| Crystal | System | Method | Remark | ΔEB(Ca 2p) relative to Ca_Y (q = -1) [eV] |
|---|---|---|---|---|
| C-type Y2O3 | V(O)–Ca(Y) center, charge -1, on the Y site with 6 O at 2.28 Å, atom: Ca with 5 O at 2.33 to 2.37 Å, part of the defect | HSE06 ΔSCF on r2SCAN geometries | such values missed their lab check, which had only other elements | -0.48 |